r2SCAN run on Ba2PtAu2 (C2/m) finished: shortest Pt–Au bond length = 2.75 angstrom, shortest Ba–Pt bond length = 3.23 angstrom
r2SCAN run on LaHg2Cd (Fm-3m) finished: shortest Hg–Cd bond length = 3.20 angstrom, shortest La–Hg bond length = 3.20 angstrom
r2SCAN+U run on Na9FeMo6O24 (R-3) finished: shortest Mo–O bond length = 1.74 angstrom, shortest Fe–O bond length = 2.00 angstrom, shortest Na–O bond length = 2.30 angstrom
r2SCAN+U run on CeU2O6 (P-3m1) finished: shortest U–O bond length = 2.24 angstrom, shortest Ce–O bond length = 2.41 angstrom
r2SCAN+rVV10 run on C16H13NO6W (P-1) finished: shortest H–C bond length = 1.08 angstrom, shortest C–O bond length = 1.15 angstrom, shortest N–C bond length = 1.31 angstrom, shortest W–C bond length = 2.00 angstrom
r2SCAN run on Cr2NiIr (P4/mmm) finished: first-neighbor distance r(Cr–Cr) = 2.61 angstrom, shortest Ni–Ir bond length = 2.61 angstrom
r2SCAN run on CaAu4Si (Cmcm) finished: shortest Au–Si bond length = 2.43 angstrom, first-neighbor distance r(Au–Au) = 2.80 angstrom, shortest Ca–Au bond length = 2.97 angstrom
r2SCAN run on FePt6Sn (P4/mmm) finished: shortest Fe–Pt bond length = 2.74 angstrom, first-neighbor distance r(Pt–Pt) = 2.74 angstrom, shortest Pt–Sn bond length = 2.79 angstrom
r2SCAN+U run on Rb3Tl3PuBr8 (R-3m) finished: shortest Pu–Br bond length = 3.04 angstrom, shortest Tl–Br bond length = 3.36 angstrom, shortest Rb–Br bond length = 3.42 angstrom
r2SCAN run on Ni8Rh2Sn (C2/m) finished: first-neighbor distance r(Ni–Ni) = 2.46 angstrom, shortest Ni–Rh bond length = 2.48 angstrom, shortest Ni–Sn bond length = 2.59 angstrom
r2SCAN run on MnTiS3 (R-3) finished: shortest Ti–S bond length = 2.39 angstrom, shortest Mn–S bond length = 2.47 angstrom
r2SCAN run on La2ScPd3Ga4 (P-4m2) finished: shortest Pd–Ga bond length = 2.51 angstrom, shortest Sc–Ga bond length = 2.75 angstrom, shortest La–Ga bond length = 3.27 angstrom
r2SCAN run on Y2AgAl (Pmma) finished: shortest Y–Ag bond length = 3.04 angstrom, shortest Y–Al bond length = 3.10 angstrom
r2SCAN run on FrLaNb2O7 (P4/mmm) finished: shortest Nb–O bond length = 1.77 angstrom, shortest La–O bond length = 2.69 angstrom, shortest Fr–O bond length = 3.25 angstrom
r2SCAN+rVV10 run on C28H28Cu2I2N6S2 (P-1) finished: shortest H–C bond length = 1.08 angstrom, shortest N–C bond length = 1.16 angstrom, first-neighbor distance r(C–C) = 1.38 angstrom, shortest C–S bond length = 1.74 angstrom, shortest N–Cu bond length = 1.95 angstrom, shortest Cu–I bond length = 2.64 angstrom
r2SCAN run on Rb3BiCd2O6 (C2/m) finished: shortest Bi–O bond length = 2.15 angstrom, shortest Cd–O bond length = 2.36 angstrom, shortest Rb–O bond length = 2.80 angstrom
r2SCAN run on Ca2Au8Zn3Ga (C222) finished: shortest Zn–Ga bond length = 2.66 angstrom, first-neighbor distance r(Zn–Zn) = 2.66 angstrom, first-neighbor distance r(Au–Au) = 2.77 angstrom, shortest Ca–Au bond length = 2.94 angstrom
r2SCAN+rVV10 run on Sr2HgSbAs (Cmc21) finished: shortest Hg–As bond length = 2.75 angstrom, shortest Hg–Sb bond length = 2.99 angstrom, shortest Sr–As bond length = 3.05 angstrom
r2SCAN run on Sr2Ni5B4 (C2/m) finished: first-neighbor distance r(B–B) = 1.68 angstrom, shortest Ni–B bond length = 2.01 angstrom, shortest Sr–B bond length = 2.90 angstrom
r2SCAN run on Y2Ir4ZnGa3 (P-4m2) finished: shortest Ir–Ga bond length = 2.42 angstrom, shortest Ir–Zn bond length = 2.50 angstrom, shortest Y–Ga bond length = 3.17 angstrom
r2SCAN+rVV10 run on C10H10Cl2N2S2Zn (C2/c) finished: shortest N–H bond length = 1.03 angstrom, shortest H–C bond length = 1.08 angstrom, shortest N–C bond length = 1.35 angstrom, shortest C–S bond length = 1.72 angstrom, shortest H–Cl bond length = 2.14 angstrom, shortest Zn–Cl bond length = 2.28 angstrom
r2SCAN run on YNi2Ge3 (I4/mmm) finished: shortest Ni–Ge bond length = 2.32 angstrom, shortest Y–Ge bond length = 3.05 angstrom
r2SCAN+U+rVV10 run on TlCo2Br6 (C2/c) finished: shortest Co–Br bond length = 2.40 angstrom, shortest Tl–Br bond length = 2.84 angstrom
r2SCAN run on BaAuIn (P-62m) finished: shortest Au–In bond length = 2.93 angstrom, shortest Ba–Au bond length = 3.34 angstrom
r2SCAN+rVV10 run on NaCaScBr6 (P-31c) finished: shortest Sc–Br bond length = 2.65 angstrom, shortest Ca–Br bond length = 2.87 angstrom, shortest Na–Br bond length = 2.96 angstrom
r2SCAN run on Cu4Au3Zn4 (Immm) finished: first-neighbor distance r(Cu–Cu) = 2.41 angstrom, shortest Cu–Zn bond length = 2.44 angstrom, first-neighbor distance r(Au–Au) = 2.75 angstrom
r2SCAN+U run on BaMn(PO4)ClF (P21/c) finished: shortest P–O bond length = 1.53 angstrom, shortest Mn–O bond length = 1.90 angstrom, shortest Mn–F bond length = 2.13 angstrom, shortest Mn–Cl bond length = 2.67 angstrom, shortest Ba–F bond length = 2.71 angstrom
r2SCAN+rVV10 run on C10H8N2O4 (C2/c) finished: shortest C–H bond length = 1.08 angstrom, shortest C–O bond length = 1.21 angstrom, shortest O–N bond length = 1.23 angstrom, first-neighbor distance r(C–C) = 1.38 angstrom, shortest C–N bond length = 1.41 angstrom
r2SCAN run on BaCuTiSe3 (Cmcm) finished: shortest Cu–Se bond length = 2.40 angstrom, shortest Ti–Se bond length = 2.66 angstrom, shortest Ba–Se bond length = 3.28 angstrom
r2SCAN run on Zn3Ti2O7 (Cmc21) finished: shortest Ti–O bond length = 1.88 angstrom, shortest Zn–O bond length = 1.97 angstrom
r2SCAN run on NpPuN3 (C2/m) finished: shortest Np–N bond length = 2.15 angstrom, shortest Pu–N bond length = 2.25 angstrom
r2SCAN+U run on CeAm2TaO6 (P21/c) finished: shortest Ta–O bond length = 2.00 angstrom, shortest Ce–O bond length = 2.37 angstrom, shortest Am–O bond length = 2.44 angstrom